zinc-blende titanium mononitride; PBEsol; electronic DOS in a window of about ±0.2 eV centered on the Fermi energy: 0.434 states/eV per atom; average Fermi velocity: 5.055 10⁵ m/s; Hill-averaged shear modulus GH: 84.66 GPa; E_VRH: 224.6 GPa; total energy with respect to the NaCl-type structure: 379.1 meV per atom; Poisson's ratio (Voigt–Reuss–Hill average): 0.327 [lab value: TiN (Fm-3m): shear modulus 173 GPa (Brillouin scattering), Young's modulus 345 GPa; TiN (cubic, Fm-3m): Poisson's ratio 0.19]
AlHg2 (No. 186); r2SCAN+rVV10; electronic DOS in a window of about ±0.2 eV centered on the Fermi energy: 0.349 states/eV per atom